First-principles data

Within r²SCAN+rVV10, the reaction O-H* + Ta(OEt)5 → O-Ta(OEt)4* + EtOH (first ligand exchange) on OH-terminated α-cristobalite SiO2(101) with 4.9 OH nm⁻² as single silanols (calculated in a cell of 1.63 square nanometers) is found to have a highest occupied level of the slab (after the step, with any gaseous product gone, relative to vacuum) of -6.61 eV, a lowest unoccupied level of the slab (after the step, with any gaseous product gone, relative to vacuum) of -1.47 eV and a change in the cell's outward dipole (after the step, with any gaseous product gone, from the surface before the step) of 0.70 e Å.